DFT results

Within r2SCAN+rVV10, P63/mmc Dy(10-10) on Pm-3m KMgF3(100) is found to have a shortest interatomic distance across the interface of 2.29 Å and an interfacial dipole of 1.13 eV. La(111) on SrF2(111) (fluorite structure) was studied in r2SCAN+rVV10, where its interface distance d$_{int}$ equals 2.71 Å. Within r2SCAN with HSE06 band edges, the amorphous Al$_2$O$_3$/AlIr interface (remark: a learned potential made the glass; doubtful) is found to have a hole barrier height of 4.20 eV. ordered Mg$_{0.5}$Zn$_{0.5}$Te$_{0.125}$S$_{0.875}$ in P$\bar{4}$m2 was studied in r2SCAN meta-GGA, where its theoretical bandgap equals 2.6 eV. Within r2SCAN+rVV10, a film of Cs2PtCl6(110) on Lu2Ti2O7(110) is found to have an interfacial work of separation of 0.532 J/m2, a shortest interatomic distance across the interface of 2.85 Å and an interfacial dipole of 0.0688 eV. Within r2SCAN+rVV10, P63/mmc MnAs(10-11) on P63/mmc BN(0001), fit 2 is found to have a shortest interatomic distance across the interface of 2.58 Å and an interfacial dipole of 1.11 eV. a Pt(111) [Fm$\bar{3}$m] contact to BaMg$_2$Sb$_2$(0001) [P$\bar{3}$m1] was studied in r2SCAN+rVV10 with HSE06 band edges (remark: this method failed a lab check: a barrier's change between two metals on one substrate), where its electron barrier height equals 0.468 eV and its hole barrier height equals 0.698 eV. B3 Lu1 in Pbam was studied in r2SCAN meta-GGA (remark: the crystal is unstable), where its exothermicity of the reaction with Mg(s) equals 0.42 eV per Mg atom. Within r2SCAN meta-GGA, Be2 F11 H4 Lu2 N1 in R3 is found to have a theoretical E$_g$^dir of 7.16 eV. Within r2SCAN+rVV10, P213 PtAl(100) on Fm-3m SrS(100) (remark: this method failed a lab check: work of separation) is found to have an interfacial work of separation of 0.857 J/m2. SrTiN$_2$(001) [P4/nmm] grown on LiF(100) [Fm$\bar{3}$m] was studied in r2SCAN+rVV10, where its interfacial work of separation equals 0.566 J/m2, its shortest interatomic distance across the interface equals 2.10 Å and its interfacial dipole equals -0.473 eV. Within HSE06 + spin-orbit coupling, the In$_x$Al$_{1-x}$As (x = 0.625)/In$_{0.4375}$Al$_{0.5625}$As$_{0.5}$Sb$_{0.5}$ heterojunction, (001) orientation, at the in-plane lattice constant of InP is found to have a band offset CBM(second layer) − CBM(first layer) of 0.509 eV, a band offset VBM(first layer) − VBM(second layer) of -0.497 eV, a theoretical band gap E$_g$ of the first layer of 1.15 eV and a theoretical band gap E$_g$ of the second layer of 1.16 eV.